DFT results

[r²SCAN] N DB with three Ga back bonds near the Si3N4/GaN interfaces on the polar faces, 1.0 Å into the GaN from interface 2, the N face, (000-1), of GaN against Si3N4, total charge +1, reaction: N-H + H on an anion → bare N + H2 (remark: one path at one site in one model; the bonds that change differ from those named; a doubtful saddle; no saddle lies above both ends; more than one step, with one saddle converged; a lower spin state wasn't relaxed; not checked against measurements): E_saddle w.r.t. isolated dangling bond (q = 0) + H2(g) + hole at the GaN VB edge = -0.35 eV
[HSE] an N dangling bond (backed by three Ga) near the interface of Al2O3 on GaN(0001), 1.1 Å into the GaN from interface 2, the N face, (000-1), of GaN against Al2O3, total charge +1, reaction: among the atoms of N-H + H on an anion, a step that breaks N-H, Al-O, Al-O, Al-O and O-H and forms N-H, Al-O, O-Al, Al-O and O-H (remark: one path at one site in one model; a more direct path may be much lower; not checked against measurements): E_saddle w.r.t. isolated dangling bond (q = 0) + H2(g) + hole at the GaN VB edge = -2.55 eV
[HSE] N DB with three Ga back bonds near the SiO2/GaN interfaces on the polar faces, 0.9 Å into the GaN from interface 2, the N face, (000-1), of GaN against SiO2, total charge +1, reaction: N-H + H on an anion → bare N + H2 (remark: one path at one site in one model; more than one step, with one saddle converged; a lower spin state wasn't relaxed; not checked against measurements): E_saddle w.r.t. isolated dangling bond (q = 0) + H2(g) + hole at the GaN VB edge = 0.47 eV